Crystal	Symmetry	Method	Result
triclinic TiLa3O6	P-1	r²SCAN+U	theoretical direct band gap 1.52 eV
rhombohedral SnBa2GeO6	R-3m	r2SCAN meta-GGA	density 6.70 g/cm^3; decomposition energy ΔEd (compound minus competing phases) 47 meV per atom; E_coh 5.26 eV atom⁻¹